1. gaseous SnMe2(OMe)2, name: dimethoxodimethyltin: binary-encounter-Bethe (BEB) theory on Hartree-Fock orbitals with an ωB97M-V threshold (remark: not checked against measurements) 10 eV total electron ionisation (EI) cross-section 0.0618 Å², 12 eV total electron ionisation (EI) cross-section 0.434 Å², 15 eV total electron ionisation (EI) cross-section 1.75 Å², 20 eV total electron ionisation (EI) cross-section 5.47 Å², 30 eV total electron ionisation (EI) cross-section 11.3 Å², 50 eV total electron ionisation (EI) cross-section 16.4 Å²
2. gaseous AlFBr, name: bromofluoroaluminium: binary-encounter-Bethe (BEB) theory on Hartree-Fock orbitals with an ωB97M-V threshold (remark: not checked against measurements) 10 eV total electron ionisation (EI) cross-section 0.156 Å², 12 eV total electron ionisation (EI) cross-section 0.462 Å², 15 eV total electron ionisation (EI) cross-section 1.57 Å², 20 eV total electron ionisation (EI) cross-section 3.37 Å², 30 eV total electron ionisation (EI) cross-section 5.67 Å², 50 eV total electron ionisation (EI) cross-section 7.30 Å²